Compound & Space group & System & expt. & Functional & Calculated minimum vertical band gap [eV] \\
\hline
Y3Sc2GaN6 & P3m1 & - & - & GGA-PBEsol & 0.981 \\
AgBiPCl & - & sheet, +2% biaxial strain in its plane & - & HSEsol & 1.334 \\
zinc monoxide & - & +0.5% uniaxial strain along [0001] & unstrained ZnO (wurtzite, P63mc): band gap = 3.2 eV & GW (G0W0@LDA) & 2.177 \\
SrCa2F6 & I4/mmm & -1.5% uniaxial strain along [100] & - & HSE06@PBE & 9.401 \\